Calculated properties

DFT-HSE06 gives Ag<sub>2</sub>Hg<sub>6</sub>BiSbO<sub>12</sub> (R-3, #148) (remark: doubtful: it includes the strain energy of another functional's geometry) an excess enthalpy over a mechanical mixture of R-3c AgHg<sub>3</sub>SbO<sub>6</sub> and R-3c AgHg<sub>3</sub>BiO<sub>6</sub> of 0.496 meV per atom.